Relaxed structures from a DFT study of Zn on Al's site next to a vacancy of Al in AlN (P63mc)

They can include metastable forms and reference structures, such as a clean host or a free molecule. Learned potentials proposed many of the starting structures, and made any amorphous part.

A periodic cell (Al78N80Zn, charge -3, net moment 1 μB), relaxed in HSE06:
159
Lattice="-12.4285 0 0 6.2142 -5.3817 9.9579 -1.5536 13.4542 0" pbc="T T T"
Al -12.411 1.793 0.001
Al -9.338 1.793 0
Al -6.222 1.789 0.002
Al -3.1 1.791 0.003
Al -7.757 4.49 0.005
Al -1.56 4.492 0.007
Al -12.429 7.173 0.001
Al -9.315 7.156 0.001
Al -6.214 12.568 0.004
N -7.744 -0.892 1.909
N -4.661 -0.892 1.909
N -1.577 -0.89 1.91
N -6.193 1.794 1.904
N -3.128 1.797 1.907
N -9.201 1.867 1.868
N -0.119 1.868 1.87
N -10.875 4.485 1.902
N -7.746 4.508 1.905
N -4.663 4.485 1.895
N -1.571 4.509 1.909
N -9.313 7.158 1.903
N -6.208 7.182 1.888
N -3.12 7.164 1.897
N 0 7.168 1.905
N -10.859 9.824 1.905
N -1.569 9.825 1.906
N -7.766 9.865 1.898
N -4.663 9.87 1.898
N -10.874 -1.004 2.139
Zn -10.874 0.931 2.441
Al -7.767 0.906 2.484
Al -4.661 0.898 2.496
Al -1.554 0.908 2.484
Al -9.307 3.589 2.482
Al -6.214 3.583 2.487
Al -3.108 3.588 2.488
Al -0.013 3.59 2.485
Al -10.874 6.27 2.488
Al -7.754 6.283 2.493
Al -4.667 6.275 2.489
Al -1.561 6.287 2.492
Al -9.314 8.952 2.482
Al -6.212 8.972 2.481
Al -3.117 8.956 2.479
Al 0.001 8.969 2.483
Al -10.828 11.623 2.455
Al -1.6 11.625 2.456
Al -7.764 11.663 2.485
Al -4.665 11.666 2.485
N -9.305 -1.808 4.388
N -6.209 -1.796 4.386
N -3.112 -1.795 4.386
N -0.016 -1.807 4.388
N -7.761 0.898 4.397
N -4.661 0.896 4.399
N -1.561 0.9 4.398
N -9.317 3.598 4.393
N -6.212 3.586 4.385
N -3.11 3.591 4.391
N -0.004 3.6 4.4
N -7.759 6.282 4.385
N -4.666 6.277 4.382
N -1.557 6.283 4.391
N 1.554 6.279 4.389
N -9.316 8.961 4.379
N -6.213 8.966 4.376
N -3.113 8.962 4.378
N 0 8.964 4.389
N 1.554 0.902 4.531
Al -7.767 -0.897 4.975
Al -4.661 -0.902 4.984
Al -1.554 -0.897 4.974
Al 1.554 -0.898 4.956
Al -9.324 1.795 4.983
Al -6.216 1.795 4.985
Al -3.107 1.796 4.985
Al 0.004 1.794 4.982
Al -7.764 4.49 4.988
Al -4.665 4.489 4.99
Al -1.557 4.489 4.987
Al 1.557 4.484 4.984
Al -9.313 7.172 4.986
Al -6.213 7.179 5.01
Al -3.117 7.174 4.988
Al 0.001 7.173 4.984
Al -7.766 9.861 4.979
Al -4.663 9.862 4.979
Al -1.559 9.86 4.972
Al 1.559 9.86 4.973
N -6.225 -3.588 6.855
N -3.095 -3.587 6.855
N 0.001 -3.593 6.872
N 3.106 -3.593 6.873
N -7.768 -0.897 6.876
N -4.66 -0.902 6.88
N -1.553 -0.896 6.875
N 1.554 -0.917 6.882
N -6.21 1.789 6.884
N -3.111 1.794 6.883
N -0.015 1.808 6.896
N 3.123 1.805 6.894
N -7.758 4.482 6.87
N -4.666 4.478 6.87
N -1.56 4.491 6.887
N 1.557 4.489 6.887
N -9.321 7.179 6.865
N -6.212 7.18 6.884
N -3.108 7.18 6.865
N 0 7.173 6.879
Al 1.555 0.895 7.43
Al -6.213 -1.81 7.482
Al -3.107 -1.81 7.482
Al -0.002 -1.801 7.464
Al 3.109 -1.8 7.465
Al -7.766 0.896 7.473
Al -4.661 0.89 7.476
Al -1.556 0.897 7.472
Al -6.214 3.595 7.479
Al -3.12 3.596 7.487
Al -0.002 3.598 7.477
Al 3.122 3.6 7.487
Al -1.568 6.29 7.488
Al 1.568 6.288 7.487
Al -6.214 8.968 7.543
Al -3.116 8.964 7.471
Al 0 8.968 7.469
Al 3.117 8.964 7.471
Al -7.752 6.289 7.553
Al -4.675 6.288 7.553
N -4.66 -4.247 9.32
N -4.49 6.172 9.344
N 4.492 6.176 9.345
N -1.538 -4.481 9.357
N 1.554 -4.473 9.368
N 4.644 -4.478 9.359
N 0.003 -1.797 9.368
N 3.104 -1.792 9.37
N -6.245 -1.748 9.365
N -3.075 -1.747 9.364
N -4.661 0.889 9.374
N -1.54 0.897 9.369
N 1.547 0.886 9.351
N 4.654 0.9 9.373
N -3.089 3.542 9.378
N -6.214 3.568 9.374
N 0.002 3.597 9.374
N 3.088 3.552 9.379
N -1.523 6.29 9.379
N 1.523 6.294 9.378
Al 1.551 -0.9 9.948
Al 0.006 1.801 9.942
Al 3.096 1.784 9.949
Al -4.657 4.5 9.949
Al -1.565 4.496 9.949
Al 1.565 4.502 9.948
Al 4.657 4.504 9.949
Al -3.134 7.168 9.948
Al 3.134 7.17 9.948
Al -4.661 -0.921 9.95

A periodic cell (Al78N80Zn, charge -2, net moment 2 μB), relaxed in HSE06:
159
Lattice="-12.4285 0 0 6.2142 -5.3817 9.9579 -1.5536 13.4542 0" pbc="T T T"
Al -12.429 1.809 0.006
Al -9.324 1.805 0.003
Al -10.871 4.478 0.002
Al -7.761 4.488 0
Al -1.558 4.495 -0.001
Al -12.417 7.166 0.001
Al -9.314 7.164 0.004
Al -6.215 7.178 -0.001
Al -10.864 9.855 0.007
Al -9.321 12.547 0.005
N -7.765 -0.894 1.91
N -4.666 -0.893 1.903
N -1.566 -0.888 1.902
N -9.317 1.8 1.906
N -6.218 1.794 1.896
N -3.112 1.799 1.901
N 0 1.803 1.912
N -10.872 4.483 1.899
N -7.764 4.486 1.894
N -4.663 4.48 1.893
N -1.554 4.486 1.902
N -9.316 7.169 1.898
N -6.216 7.174 1.9
N -3.107 7.167 1.896
N 0.006 7.168 1.903
N -1.551 9.846 1.903
N -10.868 9.859 1.91
N -7.769 9.869 1.895
N -4.66 9.867 1.898
N -10.87 -0.894 2.047
Al -10.872 0.897 2.504
Al -7.773 0.898 2.497
Al -4.665 0.9 2.489
Al -1.551 0.9 2.485
Al -9.316 3.591 2.501
Al -6.218 3.588 2.495
Al -3.108 3.59 2.489
Al 0.004 3.592 2.495
Al -10.867 6.276 2.501
Al -7.772 6.273 2.507
Al -4.66 6.273 2.479
Al -1.549 6.279 2.491
Al -9.319 8.963 2.497
Al -6.216 8.974 2.478
Al -3.106 8.966 2.481
Al 0.007 8.967 2.493
Al -10.877 11.658 2.505
Al -7.771 11.662 2.491
Al -4.662 11.663 2.482
Al -1.552 11.658 2.476
N -9.306 -1.801 4.412
N -6.212 -1.788 4.39
N -3.111 -1.792 4.384
N -0.015 -1.806 4.398
N -7.767 0.904 4.398
N -4.66 0.898 4.389
N -1.552 0.899 4.39
N 1.555 0.917 4.411
N -9.322 3.596 4.385
N -6.206 3.588 4.376
N -3.102 3.587 4.387
N -0.001 3.595 4.395
N -7.767 6.276 4.393
N -4.656 6.271 4.369
N -1.55 6.278 4.387
N 1.558 6.274 4.385
N -9.313 8.971 4.38
N -6.217 8.978 4.369
N -3.11 8.963 4.383
N 0.005 8.966 4.397
Al -6.224 7.17 4.938
Al -7.767 -0.892 4.988
Al -4.661 -0.896 4.979
Al -1.555 -0.9 4.974
Al 1.552 -0.897 4.95
Al -9.319 1.813 5
Al -6.215 1.806 4.994
Al -3.107 1.793 4.977
Al 0.002 1.801 4.984
Al -4.666 4.479 4.976
Al -1.552 4.488 4.984
Al 1.564 4.491 4.991
Al -3.109 7.17 4.974
Al 0.014 7.17 4.993
Al -7.773 9.866 4.977
Al -4.663 9.864 4.97
Al -1.554 9.859 4.979
Al 1.567 9.858 4.998
Al -7.763 4.492 5.058
Al -9.31 7.174 5.058
N -5.979 7.312 6.798
N -6.226 -3.564 6.868
N -3.095 -3.573 6.864
N -0.005 -3.596 6.881
N 3.09 -3.55 6.892
N -7.768 -0.884 6.886
N -4.653 -0.906 6.88
N -1.552 -0.895 6.876
N 1.539 -0.894 6.868
N -6.184 1.759 6.887
N -3.1 1.783 6.877
N -0.008 1.798 6.884
N 3.088 1.774 6.893
N -7.749 4.314 6.861
N -4.647 4.459 6.867
N -1.556 4.479 6.884
N 1.549 4.482 6.886
N -3.098 7.17 6.866
N -0.026 7.168 6.886
N 2.976 7.274 6.863
Al -6.221 -1.785 7.473
Al -3.099 -1.792 7.471
Al 0 -1.801 7.456
Al 3.098 -1.775 7.461
Al -7.766 0.916 7.466
Al -4.65 0.884 7.472
Al -1.549 0.895 7.467
Al 1.545 0.894 7.462
Al -6.228 3.584 7.466
Al -3.106 3.575 7.473
Al 0.008 3.594 7.472
Al 3.138 3.608 7.464
Al -4.621 6.228 7.501
Al -1.553 6.275 7.475
Al 1.587 6.296 7.463
Al -6.231 9.034 7.499
Al -3.114 8.959 7.466
Al 0.009 8.963 7.462
Al 3.099 8.959 7.467
N -4.664 -4.347 9.342
N -4.55 6.205 9.343
N -1.557 -4.488 9.368
N 1.551 -4.48 9.371
N 4.652 -4.453 9.381
N -6.225 -1.769 9.373
N -3.091 -1.776 9.368
N -0.001 -1.798 9.362
N 3.101 -1.778 9.369
N -4.649 0.886 9.372
N -1.546 0.894 9.366
N 1.542 0.889 9.369
N 4.661 0.902 9.372
N -6.192 3.563 9.379
N -3.093 3.561 9.371
N -0.001 3.587 9.374
N 3.088 3.562 9.376
N -1.544 6.278 9.375
N 1.525 6.279 9.376
N 4.581 6.23 9.592
Al 3.099 1.786 9.949
Al 4.661 4.429 9.93
Al 1.56 4.491 9.95
Al 3.063 7.202 9.929
Al -0.006 -3.592 9.953
Al 3.102 -3.574 9.953
Al 1.546 -0.899 9.954
Al -1.556 4.485 9.954
Zn -6.184 7.195 9.951
Al -0.006 7.177 9.955

A periodic cell (Al78N80Zn, charge -1, net moment 3 μB), relaxed in HSE06:
159
Lattice="-12.4285 0 0 6.2142 -5.3817 9.9579 -1.5536 13.4542 0" pbc="T T T"
Al -12.472 1.805 0.031
Al -9.279 1.809 0.027
Al -10.874 4.475 0
Al -12.426 7.16 0.002
Al -9.317 7.164 0.001
Al -10.887 9.821 0.029
Al -1.545 9.813 0.043
Al -7.771 9.868 -0.001
Al -4.651 9.872 -0.001
Al -9.293 12.585 0.03
Al -6.215 12.56 0.003
Al -3.143 12.591 0.044
N -7.762 -0.892 1.913
N -4.666 -0.895 1.904
N -1.577 -0.881 1.933
N -9.312 1.798 1.909
N -6.216 1.792 1.896
N -3.112 1.798 1.903
N -0.01 1.801 1.915
N -10.875 4.48 1.897
N -7.765 4.486 1.895
N -4.662 4.482 1.892
N -1.555 4.484 1.9
N -9.319 7.17 1.897
N -6.214 7.176 1.895
N -3.109 7.167 1.898
N 0.003 7.167 1.902
N -1.551 9.835 1.932
N -10.876 9.853 1.911
N -7.769 9.868 1.897
N -4.658 9.868 1.902
N -10.876 -0.897 2.036
Al -10.876 0.885 2.475
Al -7.768 0.898 2.505
Al -4.663 0.898 2.493
Al -1.559 0.903 2.51
Al -9.32 3.591 2.494
Al -6.215 3.586 2.486
Al -3.109 3.59 2.49
Al 0 3.592 2.498
Al -10.872 6.273 2.491
Al -7.766 6.278 2.496
Al -4.662 6.275 2.484
Al -1.553 6.277 2.491
Al -9.319 8.965 2.491
Al -6.214 8.971 2.483
Al -3.111 8.961 2.496
Al 0.004 8.959 2.511
Al -10.888 11.663 2.475
Al -7.769 11.659 2.496
Al -4.668 11.661 2.499
Al -1.551 11.66 2.455
N -9.308 -1.802 4.395
N -6.213 -1.79 4.392
N -3.113 -1.792 4.395
N -0.015 -1.804 4.389
N -7.767 0.9 4.4
N -4.66 0.897 4.393
N -1.556 0.904 4.404
N 1.552 0.915 4.395
N -9.325 3.59 4.382
N -6.209 3.582 4.374
N -3.105 3.587 4.389
N -0.001 3.594 4.396
N -7.765 6.278 4.386
N -4.655 6.271 4.374
N -1.551 6.276 4.387
N 1.552 6.273 4.381
N -9.319 8.971 4.378
N -6.215 8.978 4.374
N -3.112 8.963 4.391
N 0.005 8.963 4.405
Al 1.551 -0.898 4.936
Al -7.769 -0.899 4.982
Al -4.662 -0.898 4.985
Al -1.553 -0.899 4.974
Al -9.324 1.8 4.985
Al -6.214 1.797 4.987
Al -3.11 1.796 4.985
Al 0.003 1.8 4.983
Al -7.765 4.48 4.994
Al -4.665 4.481 4.971
Al -1.554 4.487 4.984
Al 1.56 4.488 4.986
Al -9.322 7.176 4.994
Al -6.209 7.178 4.977
Al -3.106 7.171 4.975
Al 0.006 7.168 4.989
Al -7.771 9.864 4.972
Al -4.661 9.866 4.975
Al -1.555 9.864 4.975
Al 1.561 9.865 4.986
N -7.762 4.37 6.844
N -9.413 7.235 6.845
N -6.108 7.237 6.833
N -6.219 -3.584 6.867
N -3.091 -3.569 6.868
N 0 -3.59 6.879
N 3.099 -3.571 6.885
N -7.766 -0.896 6.882
N -4.658 -0.903 6.885
N -1.552 -0.891 6.878
N 1.548 -0.896 6.86
N -6.2 1.774 6.884
N -3.108 1.792 6.883
N -0.002 1.8 6.883
N 3.099 1.779 6.884
N -4.66 4.475 6.866
N -1.556 4.482 6.886
N 1.555 4.485 6.886
N -3.087 7.175 6.867
N -0.012 7.17 6.885
Al -4.661 6.286 7.425
Al -6.205 8.967 7.424
Al -6.216 -1.8 7.467
Al -3.1 -1.793 7.467
Al 0.002 -1.794 7.453
Al 3.1 -1.785 7.457
Al -7.768 0.899 7.464
Al -4.657 0.889 7.472
Al -1.551 0.9 7.464
Al 1.549 0.892 7.458
Al -6.22 3.581 7.465
Al -3.113 3.589 7.47
Al 0.005 3.593 7.472
Al 3.121 3.585 7.468
Zn -7.732 6.297 7.491
Al -1.554 6.279 7.472
Al 1.563 6.29 7.47
Al -3.108 8.966 7.457
Al 0.003 8.967 7.461
Al 3.1 8.966 7.464
N -4.66 -4.25 9.302
N -4.462 6.162 9.302
N -1.546 -4.481 9.365
N 1.552 -4.483 9.368
N 4.646 -4.471 9.377
N -6.223 -1.787 9.37
N -3.095 -1.784 9.37
N 0.001 -1.793 9.361
N 3.101 -1.787 9.365
N -4.656 0.887 9.372
N -1.549 0.899 9.365
N 1.548 0.893 9.364
N 4.659 0.895 9.369
N -6.21 3.565 9.375
N -3.104 3.574 9.371
N 0.001 3.592 9.373
N 3.102 3.57 9.376
N 4.479 6.171 9.446
N -1.548 6.281 9.374
N 1.541 6.284 9.377
Al 0.006 -3.583 9.953
Al 3.097 -3.578 9.957
Al -1.545 -0.89 9.956
Al 1.55 -0.896 9.952
Al 4.653 -0.893 9.956
Al 0.002 1.798 9.954
Al 3.101 1.785 9.954

A periodic cell (Al78N80Zn, charge +1, net moment 3 μB), relaxed in HSE06:
159
Lattice="-12.4285 0 0 6.2142 -5.3817 9.9579 -1.5536 13.4542 0" pbc="T T T"
Al -12.487 1.829 0.028
Al -9.262 1.825 0.028
Al -6.2 1.805 0.001
Al -3.118 1.803 0.001
Al -10.874 4.483 0
Al -7.756 4.493 0.001
Al -4.66 4.488 0
Al -12.43 7.154 0
Al -9.312 7.156 0.003
Al -6.212 7.178 0.001
Al -3.113 7.165 0
Al -10.872 9.772 0.023
Al -1.549 9.798 0.026
Al -4.661 9.865 0
Al -9.245 12.6 0.025
Al -6.209 12.559 0.001
Al -3.159 12.591 0.027
N -4.646 -0.895 1.896
N -1.574 -0.891 1.905
N -7.664 -0.829 1.889
N -9.311 1.805 1.908
N -6.201 1.811 1.898
N -3.106 1.794 1.898
N -0.018 1.817 1.906
N -10.876 4.48 1.898
N -7.76 4.484 1.9
N -4.656 4.489 1.899
N -1.562 4.484 1.895
N -9.309 7.152 1.901
N -6.21 7.175 1.902
N -3.11 7.171 1.899
N -0.012 7.153 1.898
N -10.881 9.737 1.888
N -7.767 9.865 1.9
N -4.66 9.866 1.901
N -1.556 9.852 1.907
N -10.968 -0.84 2.16
Zn -10.849 11.642 2.297
Al -7.748 0.918 2.501
Al -4.659 0.898 2.487
Al -1.56 0.902 2.504
Al -10.883 0.985 2.511
Al -9.316 3.605 2.492
Al -6.205 3.594 2.487
Al -3.109 3.586 2.488
Al -0.01 3.61 2.494
Al -10.875 6.275 2.483
Al -7.758 6.273 2.49
Al -4.661 6.277 2.489
Al -1.562 6.27 2.488
Al -9.311 8.946 2.484
Al -0.008 8.94 2.5
Al -6.214 8.967 2.486
Al -3.117 8.957 2.489
Al -1.628 11.624 2.51
Al -7.749 11.662 2.488
Al -4.673 11.657 2.493
N -6.204 -1.793 4.387
N -3.108 -1.794 4.388
N -0.019 -1.801 4.403
N -7.763 0.911 4.396
N -4.66 0.895 4.388
N -1.553 0.898 4.397
N 1.548 0.92 4.404
N -9.322 3.59 4.387
N -6.21 3.588 4.384
N -3.105 3.584 4.386
N -0.003 3.595 4.391
N -7.761 6.276 4.395
N -4.659 6.278 4.394
N -1.557 6.274 4.386
N 1.552 6.276 4.384
N -9.317 8.961 4.383
N -6.213 8.968 4.393
N -3.106 8.969 4.385
N -0.009 8.957 4.395
N -9.326 -1.792 4.585
Al -7.712 -0.863 4.983
Al -4.654 -0.896 4.98
Al -1.57 -0.892 4.989
Al 1.495 -0.861 4.988
Al -9.315 1.804 4.989
Al -6.203 1.801 4.979
Al -3.11 1.794 4.98
Al -0.014 1.811 4.99
Al -7.764 4.477 4.967
Al -4.657 4.479 4.968
Al -1.558 4.484 4.98
Al 1.553 4.486 4.979
Al -9.322 7.167 4.964
Al -6.21 7.174 4.969
Al -3.102 7.175 4.969
Al -0.004 7.16 4.977
Al 1.552 9.8 4.982
Al -7.771 9.867 4.966
Al -4.656 9.868 4.967
Al -1.556 9.856 4.987
N -6.22 -3.587 6.863
N -3.099 -3.585 6.863
N 0.002 -3.588 6.881
N 3.107 -3.59 6.878
N -7.768 -0.897 6.877
N -4.66 -0.901 6.88
N -1.554 -0.897 6.882
N 1.549 -0.893 6.88
N -6.211 1.788 6.877
N -3.107 1.788 6.877
N -0.001 1.798 6.883
N 3.107 1.795 6.882
N -7.765 4.475 6.863
N -4.66 4.474 6.865
N -1.554 4.483 6.877
N 1.556 4.485 6.879
N -9.324 7.179 6.862
N -6.209 7.173 6.899
N -3.1 7.18 6.865
N 0.003 7.174 6.874
Al -7.771 6.272 7.409
Al -4.648 6.27 7.419
Al -6.212 8.975 7.41
Al -6.211 -1.798 7.463
Al -3.105 -1.795 7.466
Al -0.005 -1.796 7.471
Al 3.104 -1.792 7.464
Al -7.768 0.903 7.467
Al -4.658 0.894 7.468
Al -1.553 0.898 7.47
Al 1.552 0.906 7.472
Al -6.213 3.582 7.456
Al -3.104 3.581 7.46
Al 0.001 3.592 7.471
Al 3.108 3.589 7.465
Al -1.55 6.276 7.458
Al 1.555 6.278 7.46
Al -3.106 8.971 7.458
Al -0.005 8.964 7.467
Al 3.112 8.967 7.46
N -4.661 -4.233 9.294
N -4.428 6.142 9.306
N 4.449 6.154 9.293
N -1.543 -4.473 9.359
N 1.555 -4.485 9.366
N 4.654 -4.479 9.365
N -6.223 -1.781 9.362
N -3.098 -1.783 9.368
N 0.004 -1.79 9.367
N 3.104 -1.792 9.361
N -4.658 0.892 9.369
N -1.545 0.895 9.367
N 1.551 0.896 9.367
N 4.655 0.895 9.363
N -6.219 3.569 9.358
N -3.091 3.565 9.359
N 0.004 3.588 9.37
N 3.102 3.576 9.367
N -1.534 6.274 9.356
N 1.55 6.278 9.361
Al 4.649 -0.89 9.956
Al -1.55 4.481 9.956

A periodic cell (Al78N80Zn, net moment 2 μB), relaxed in HSE06:
159
Lattice="-12.4285 0 0 6.2142 -5.3817 9.9579 -1.5536 13.4542 0" pbc="T T T"
Al -12.485 1.827 0.034
Al -9.262 1.821 0.033
Al -6.207 1.799 0.006
Al -10.874 4.484 0.003
Al -7.758 4.493 0.004
Al -12.428 7.163 0.004
Al -9.313 7.164 0.006
Al -6.214 7.18 0.002
Al -3.112 7.168 0.002
Al -10.871 9.79 0.035
Al -1.545 9.802 0.03
Al -7.769 9.866 0.001
Al -4.661 9.867 0.002
Al -9.259 12.592 0.037
Al -6.216 12.557 0.006
Al -3.159 12.59 0.033
N -4.645 -0.899 1.901
N -1.575 -0.894 1.909
N -7.658 -0.829 1.874
N -9.31 1.806 1.911
N -6.203 1.811 1.902
N -3.107 1.793 1.897
N -0.018 1.818 1.911
N -10.874 4.483 1.901
N -7.761 4.486 1.904
N -4.657 4.489 1.898
N -1.561 4.485 1.894
N -9.307 7.154 1.904
N -6.212 7.176 1.905
N -3.11 7.173 1.901
N -0.012 7.155 1.901
N -10.877 9.734 1.872
N -7.766 9.866 1.902
N -4.66 9.865 1.904
N -1.556 9.852 1.908
N -10.966 -0.841 2.075
Al -7.751 0.898 2.505
Al -4.662 0.895 2.487
Al -1.558 0.9 2.505
Al -10.881 0.958 2.505
Al -9.317 3.599 2.495
Al -6.207 3.591 2.486
Al -3.108 3.585 2.484
Al -0.008 3.608 2.495
Al -10.874 6.28 2.486
Al -7.761 6.275 2.493
Al -4.661 6.278 2.487
Al -1.559 6.273 2.487
Al -9.323 8.958 2.489
Al -6.218 8.971 2.489
Al -3.112 8.962 2.492
Al 0.008 8.953 2.502
Zn -10.847 11.642 2.48
Al -1.604 11.636 2.504
Al -7.764 11.668 2.493
Al -4.671 11.658 2.498
N -6.212 -1.791 4.395
N -3.108 -1.791 4.394
N -0.011 -1.797 4.401
N -7.766 0.903 4.402
N -4.66 0.896 4.389
N -1.554 0.898 4.398
N 1.55 0.911 4.403
N -9.323 3.589 4.391
N -6.212 3.586 4.384
N -3.104 3.584 4.383
N -0.002 3.593 4.392
N -7.764 6.277 4.398
N -4.66 6.279 4.392
N -1.554 6.275 4.385
N 1.552 6.276 4.386
N -9.322 8.967 4.39
N -6.215 8.97 4.395
N -3.106 8.971 4.386
N -0.003 8.963 4.4
N -9.327 -1.791 4.522
Al -7.773 -0.897 4.988
Al -4.664 -0.897 4.982
Al -1.557 -0.895 4.988
Al 1.554 -0.896 4.988
Al -9.317 1.794 4.986
Al -6.212 1.792 4.979
Al -3.11 1.792 4.979
Al -0.004 1.8 4.988
Al -7.766 4.477 4.968
Al -4.658 4.477 4.964
Al -1.556 4.485 4.978
Al 1.554 4.486 4.98
Al -9.327 7.179 4.967
Al -6.212 7.176 4.968
Al -3.1 7.178 4.965
Al 0 7.173 4.977
Al -7.778 9.873 4.967
Al -4.656 9.87 4.969
Al -1.549 9.864 4.984
Al 1.551 9.87 4.987
N -6.221 -3.587 6.868
N -3.1 -3.586 6.864
N 0.002 -3.587 6.882
N 3.106 -3.602 6.897
N -7.757 -0.89 6.897
N -4.658 -0.9 6.884
N -1.555 -0.896 6.885
N 1.538 -0.886 6.896
N -6.21 1.791 6.879
N -3.107 1.789 6.876
N -0.003 1.8 6.885
N 3.107 1.795 6.885
N -7.765 4.476 6.863
N -4.659 4.474 6.857
N -1.554 4.484 6.874
N 1.556 4.485 6.881
N -9.324 7.177 6.865
N -6.21 7.174 6.895
N -3.099 7.181 6.857
N 0.001 7.172 6.876
Al 3.104 -1.792 7.443
Al -7.771 6.273 7.41
Al -4.648 6.271 7.411
Al -6.214 8.976 7.412
Al -6.215 -1.793 7.467
Al -3.105 -1.794 7.467
Al -0.002 -1.792 7.473
Al -7.766 0.898 7.469
Al -4.659 0.895 7.47
Al -1.553 0.898 7.47
Al 1.55 0.901 7.473
Al -6.212 3.583 7.457
Al -3.105 3.582 7.461
Al -0.001 3.592 7.471
Al 3.108 3.587 7.466
Al -1.551 6.277 7.459
Al 1.553 6.28 7.463
Al -3.104 8.971 7.458
Al -0.001 8.965 7.469
Al 3.105 8.968 7.464
N -4.662 -4.234 9.296
N -4.426 6.141 9.284
N 4.447 6.154 9.293
N -1.548 -4.475 9.355
N 1.55 -4.488 9.372
N 4.656 -4.481 9.372
N -6.219 -1.783 9.369
N -3.099 -1.783 9.37
N 0 -1.793 9.373
N 3.103 -1.792 9.36
N -4.658 0.894 9.371
N -1.547 0.896 9.369
N 1.55 0.9 9.373
N 4.657 0.901 9.37
N -6.218 3.575 9.354
N -3.091 3.567 9.354
N 0.002 3.59 9.371
N 3.102 3.58 9.369
N -1.536 6.273 9.352
N 1.547 6.279 9.364
Al 3.094 -3.579 9.954
Al 1.554 -0.895 9.952
Al 4.649 -0.89 9.951

A periodic cell (Al78N80Zn, charge -1, net moment 3 μB), relaxed in HSE06:
159
Lattice="-12.4285 0 0 6.2142 -5.3817 9.9579 -1.5536 13.4542 0" pbc="T T T"
Al -12.471 1.8 0.024
Al -9.282 1.801 0.025
Al -6.211 1.798 0.003
Al -10.876 4.478 0.001
Al -12.432 7.169 0.003
Al -9.318 7.166 0.001
Al -10.884 9.807 0.028
Al -1.538 9.877 0.007
Al -9.278 12.589 0.033
Al -6.212 12.556 0.005
Al -3.093 12.558 0.01
N -4.649 -0.899 1.903
N -1.58 -0.895 1.908
N -7.658 -0.829 1.873
N -9.31 1.807 1.909
N -6.205 1.812 1.901
N -3.11 1.793 1.898
N -0.018 1.818 1.909
N -10.874 4.482 1.901
N -7.762 4.485 1.897
N -4.659 4.488 1.894
N -1.563 4.484 1.894
N -9.308 7.152 1.898
N -6.213 7.175 1.897
N -3.111 7.17 1.9
N -0.011 7.151 1.901
N -10.877 9.731 1.869
N -1.557 9.847 1.907
N -7.768 9.864 1.898
N -4.662 9.864 1.9
N -10.961 -0.841 2.086
Al -10.881 0.949 2.494
Al -7.755 0.897 2.501
Al -4.663 0.894 2.485
Al -1.557 0.892 2.493
Al -9.316 3.597 2.493
Al -6.209 3.592 2.486
Al -3.11 3.584 2.482
Al -0.008 3.603 2.491
Al -10.874 6.28 2.486
Al -7.762 6.274 2.487
Al -4.661 6.278 2.482
Al -1.559 6.272 2.485
Al -9.326 8.956 2.486
Al -6.218 8.971 2.483
Al -3.108 8.964 2.482
Al 0.003 8.956 2.493
Zn -10.853 11.641 2.476
Al -1.594 11.64 2.475
Al -7.766 11.667 2.49
Al -4.667 11.659 2.489
N -6.212 -1.793 4.394
N -3.111 -1.794 4.391
N -0.013 -1.799 4.395
N -7.766 0.903 4.401
N -4.661 0.896 4.389
N -1.555 0.899 4.394
N 1.552 0.915 4.402
N -9.319 3.592 4.391
N -6.214 3.588 4.383
N -3.106 3.585 4.382
N -0.001 3.594 4.391
N -7.765 6.276 4.383
N -4.66 6.277 4.383
N -1.554 6.275 4.385
N 1.556 6.277 4.387
N -9.321 8.962 4.388
N -6.216 8.969 4.385
N -3.108 8.968 4.382
N -0.002 8.961 4.396
N -9.322 -1.796 4.529
Al -7.773 -0.9 4.989
Al -4.664 -0.9 4.98
Al -1.556 -0.899 4.978
Al 1.554 -0.898 4.974
Al -9.317 1.796 4.986
Al -6.214 1.794 4.979
Al -3.11 1.791 4.976
Al -0.003 1.799 4.982
Al -7.764 4.487 4.981
Al -4.66 4.48 4.965
Al -1.556 4.485 4.977
Al 1.557 4.487 4.982
Al -9.318 7.175 4.979
Al -6.216 7.174 4.969
Al -3.104 7.177 4.964
Al 0.002 7.173 4.977
Al -7.777 9.868 4.969
Al -4.66 9.866 4.967
Al -1.55 9.865 4.974
Al 1.553 9.867 4.986
N -6.22 -3.59 6.867
N -3.104 -3.59 6.862
N 0.001 -3.589 6.877
N 3.106 -3.606 6.897
N -7.755 -0.89 6.898
N -4.659 -0.901 6.883
N -1.558 -0.898 6.88
N 1.538 -0.886 6.89
N -6.21 1.792 6.878
N -3.108 1.79 6.874
N -0.003 1.8 6.882
N 3.109 1.798 6.885
N -7.761 4.485 6.87
N -4.66 4.475 6.856
N -1.555 4.483 6.873
N 1.558 4.486 6.882
N -9.315 7.175 6.872
N -6.209 7.173 6.868
N -3.101 7.179 6.856
N 0.003 7.169 6.876
Al 3.104 -1.795 7.438
Al -4.662 6.277 7.424
Al -6.217 8.959 7.433
Al -6.214 -1.8 7.471
Al -3.108 -1.801 7.466
Al -0.002 -1.793 7.465
Al -7.765 0.899 7.471
Al -4.661 0.894 7.469
Al -1.554 0.897 7.465
Al 1.552 0.902 7.469
Al -6.214 3.588 7.463
Al -3.109 3.586 7.462
Al 0.001 3.594 7.471
Al 3.117 3.596 7.478
Al -7.754 6.284 7.503
Al -1.554 6.278 7.461
Al 1.564 6.282 7.474
Al -3.107 8.969 7.456
Al -0.001 8.963 7.469
Al 3.107 8.962 7.471
N -4.663 -4.271 9.3
N -7.876 6.217 9.342
N -4.447 6.154 9.287
N -1.547 -4.474 9.353
N 1.546 -4.487 9.371
N 4.65 -4.482 9.373
N -6.221 -1.789 9.372
N -3.1 -1.789 9.369
N -0.001 -1.793 9.367
N 3.101 -1.795 9.357
N -4.661 0.891 9.37
N -1.548 0.895 9.364
N 1.551 0.899 9.37
N 4.657 0.896 9.37
N -6.22 3.57 9.354
N -3.095 3.567 9.353
N 0.002 3.591 9.369
N 3.106 3.577 9.375
N -1.541 6.275 9.353
N 1.544 6.284 9.37
Al 1.554 -0.896 9.947
Al 4.65 -0.896 9.948
Al 3.099 -3.587 9.951
Al -1.547 -0.893 9.956
Al 0.001 1.798 9.954
Al 3.106 1.794 9.957
Al -1.559 4.486 9.956
Al 1.562 4.491 9.954
